Computed values

At the r²SCAN level, the (110) surface of Rh5CoAl4 (P4/mmm) (4.2 Å film) shows a net spin moment of 0.33 μB/atom.